Calculated properties

Calculations on Be2GeSiAs4 [I-4] with AMSET without the carriers' screening of phonons (r²SCAN's bands fitted to HSE06's, with spin-orbit coupling) yield a relative contribution of polar optical phonons to electron scattering in the pure crystal at 600 K of 97 %, a thermoelectric power factor (PF) anisotropy ratio, best/worst axis, with electron doping optimised for the best axis (AMSET, T = 600 K) of 1.5, an AMSET power factor at 600 K and optimal electron doping along the most favourable axis of 19.4 μW/(cm K²), an AMSET n-type conductivity at 600 K for n = 10¹⁹ cm⁻³ of 209 S/cm and an AMSET-calculated mobility at 600 K for an electron concentration of 10¹⁹ cm⁻³ of 130 cm² V⁻¹ s⁻¹.